{"compound": "monoclinic Ba2SrIn2As4", "space_group": "C2/m, monoclinic", "method": "r2SCAN+rVV10 shifted to the HSE06 gap", "refractive index n (λ → ∞)": 3.28, "high-frequency dielectric constant": 10.7, "real part of the complex refractive index at 589 nm": 3.70, "long-wavelength birefringence": 0.364, "birefringence at 589 nm": 0.273, "direct optical absorption onset E_onset at 1 μm⁻¹ [eV]": 0.94}
{"compound": "CsCrPuCl6", "space_group": "C2", "method": "r2SCAN+U+rVV10", "effective mass of holes in the a direction [m0]": 6.0}
{"compound": "orthorhombic Mn2Fe", "space_group": "Cmcm, orthorhombic", "method": "r2SCAN", "magnetic polarization J [T]": 0.70, "spin polarization at E_F [%]": -25}
{"compound": "AgBiAuTe3", "space_group": "P21/m", "method": "r2SCAN+rVV10", "centroid of the occupied Au 5d PDOS (E_F = 0) [eV]": -4.53, "Te 5s electron count per atom (filled states)": 1.9, "centroid of the occupied Te 5s PDOS (E_F = 0) [eV]": -11.17, "Te 5p electron count per atom (filled states)": 4.4, "centroid of the occupied Te 5p PDOS (E_F = 0) [eV]": -2.67}